Computed values

[HSE06] Ti2MoFe (P4/mmm, tetragonal) (remark: doubtful: it includes the strain energy of another functional's geometry): formation energy per atom = 0.09 eV/atom
[HSE06] Hf3ZrTi2N6 (P1, triclinic), neutral N vacancy (next to 2 Hf, 2 Ti and 2 Zr), 36-atom simulation cell: DOS near EF (about ±0.4 eV) = 0.312 states/eV per atom
[PET-OMAD-S (machine-learned potential)] Cu3Au-type NbIr3, Li-for-Nb substitution, 1 out of 8: substitutional energy = 1.86 eV
[HISS] Li2CoGeS4 (Pc, monoclinic), neutral Li-on-Ge antisite defect, 32-atom simulation cell: calculated max. energy gap near EF = 0.978 eV, calculated ε(lowest unoccupied) − ε(highest occupied) = 0.970 eV, net μ_spin per cell = 15 Bohr magnetons, highest spin magnetic moment among all atomic sites = 2.784 Bohr magnetons
[PBEsol] (001) Fe2Co surface (Fmmm, orthorhombic), film thickness 17.8 Å (remark: doubtful): DOS near EF (about ±0.2 eV) = 0.839 states/eV per atom
[HSE06] Fr2MnCl4 (I4/mmm, tetragonal): calculated max. energy gap near EF = 5.032 eV, calculated ε(lowest unoccupied) − ε(highest occupied) = 5.032 eV, highest spin magnetic moment among all atomic sites = 4.604 Bohr magnetons
[PET-OMAD-S+D3(BJ) (machine-learned potential)] Bi2Sb4Se4Te5 (Cm, monoclinic): compression modulus = 47 GPa
[SevenNet-l3i5 (machine-learned potential)] Cs2Fe2IBr5 (Cm, monoclinic): maximum zone-centre phonon frequency ω_max of the modelled cell = 300.7 1/cm
[BLYP] (100) CaRuNiSi2 surface (I-4m2, tetragonal), film thickness 7.9 Å: electron work function = 3.79 eV
[HSE06] K3TaNb2O9 (Pm, monoclinic), S-for-O substitution (site 3 of 9), 1 out of 18: lattice constant a = 3.880 Å, b = 3.887 Å, c = 15.68 Å, mean distance between the dopant and its 2 nearest neighbours = 2.465 Å, volume change per atom = 22.59 %
[PBEsol] In3N2P (Cc), As substituting for P, 1 in 6: substitutional energy = 0.24 eV
[HSE06] CaLa2As2 (P4/mbm, tetragonal): calculated VBM–CBM gap = 0.00 eV